r²SCAN+U shifted to the HSE06 gap predicts that InUF6 (Fm-3m) has an onset of direct absorption at 10 per μm of 3.27 eV, a direct absorption at 589 nm of 0.00 per μm and an efficiency of an ideal solar cell 0.5 μm thick by direct absorption of 2.0 %.

HSE06 predicts that Y5V2O12 (C2/m) has a calculated band gap of 1.7 eV.

r2SCAN predicts that Ta2MoCo9 (P4/mmm) has a calculated band gap with spin-orbit coupling of 0.00 eV.

r2SCAN predicts that Ca3AuN (Pnma) has a calculated band gap with spin-orbit coupling of 0.00 eV.

r2SCAN predicts that Ti3Mn2Au (P4/mmm) has a permittivity at 633 nm (ε1) of -2.2 and a permittivity at 633 nm (ε2) of 14.

r²SCAN+rVV10 gives La4Ag5Sb7 (I-42m) an interband ε2 (0.5 eV) of 17, an interband ε2 (0.75 eV) of 13, an interband ε2 (1 eV) of 16, an interband ε2 (1.25 eV) of 14, an interband ε2 (1.5 eV) of 17 and an interband ε2 (2 eV) of 15.

r²SCAN+rVV10 gives TlSmGeBr6 (P312) (remark: 4f levels left out) a calculated least direct gap of 3.65 eV, a calculated band gap with spin-orbit coupling of 3.21 eV and a calculated least direct gap with spin-orbit coupling of 3.39 eV.

r2SCAN predicts that LaY2Ag2Al7 (R-3m) has a volume of 20 Å³ per atom.

r²SCAN shifted to the HSE06 gap gives Li2HfS3 (C2/m) a calculated onset above band gap of 0.71 eV, an onset of direct absorption at 10 per μm of 3.49 eV, a direct absorption at 589 nm of 0.00 per μm and an efficiency of an ideal solar cell 0.5 μm thick by direct absorption of 2.1 %.

r²SCAN+rVV10 gives Ca4As3 (Pbam) an energy of formation of -1.4 eV per atom.

r2SCAN predicts that TaCrIr2 (I4/mmm) has a mean spins with what they induce (Cr) of 3.11 μB.

r2SCAN predicts that La4COS2 (P2/m) has a volume of 22 Å³ per atom.